Ba4La12Ni16Sn29Sb3 (No. 35), (001) slab, slab: large | learned potential, on a structure that it relaxed and DFT didn't | machine-learning force field (MLFF) adsorption energy ΔE_ads of H at a geometry relaxed only with the MLFF -0.22 eV | CO adsorption energy from a machine learning potential (structure relaxed with that potential, not DFT) -0.29 eV | MLIP adsorption energy of H relative to that of CO (MLIP-relaxed structure, no DFT relaxation) 0.08 eV
ordered Hf0.25Ti0.75Si (No. 6), (210) slab, slab: large | learned potential, on a structure that it relaxed and DFT didn't | machine-learning force field (MLFF) adsorption energy ΔE_ads of H at a geometry relaxed only with the MLFF -0.13 eV
Ta8W7Au6 (No. 69), (001) slab | learned potential, on a structure that it relaxed and DFT didn't | machine-learning force field (MLFF) adsorption energy ΔE_ads of H at a geometry relaxed only with the MLFF -0.04 eV
Mn5O8 (No. 12), (100) slab, slab: large | learned potential, on a structure that it relaxed and DFT didn't | machine-learning force field (MLFF) adsorption energy ΔE_ads of H at a geometry relaxed only with the MLFF -0.96 eV